compound & symmetry & case & theory & total energy minus that of the P4/mmm configuration in which 33% of pairs are unlike [meV atom⁻¹] \\
\hline
tetragonal Zr$_{2}$MnRh & P4/mmm, #123 & ordered P4/mmm structure with 67% unlike-atom pairs & RPA@r2SCAN & 49.00 \\
FeCoAl2 & I4/mmm & - & MACE-MPA-0 (machine-learned potential) & 10.20 \\